Task: estimate the HSE06 on r2SCAN geometries result for an H atom (neighbours Ga at 1.53 Å (which has 3 O); nearest O at 2.59 and 2.63 Å) at interstitial H (charge -1; as H on metal; nearest metals Ga at 1.5 Å, In at 2.5 Å, Ga at 2.6 Å, Ga at 3.1 Å and In at 3.4 Å) in amorphous In-Ga-O with In:Ga = 2:1 (remark: such values missed their lab check, which had only other elements; a learned potential made the glass; usually not the lowest form at this charge; includes a lasting rearrangement of the glass).
Answer: quadrupolar coupling C_Q(²H) 0.084 MHz and quadrupole asymmetry parameter η 0.08

Task: estimate the binary-encounter-Bethe (BEB) theory on G0W0 levels//ωB97X-D3(BJ) result for gaseous SiH3(OCH2CF3) (name: (2,2,2-trifluoroethoxy)silane) (remark: this method missed its lab check).
Answer: maximum total electron ionization cross section σ_max 12.7 Å²

Task: estimate the LAK on r2SCAN geometries result for a Ga atom (bonded to 4 O at 1.82 to 1.88 Å) (the higher in coupling of 2 such) in amorphous multicomponent oxide with In, Ga and Zn cations in a mole ratio of 1:4:1 (melt-quench model no. 8, without defects) (remark: such values missed their lab check; a learned potential made the glass).
Answer: quadrupole interaction constant C_Q of the ⁷¹Ga nucleus 12.8 MHz

Task: estimate the r2SCAN with HSE06 band edges result for a bismuth-for-aluminum substitution in rhombohedral perovskite lanthanum aluminate (remark: such peaks were too low in GaN).
Answer: E_em (radiative h⁺ capture, initial charge 0) 1.95 eV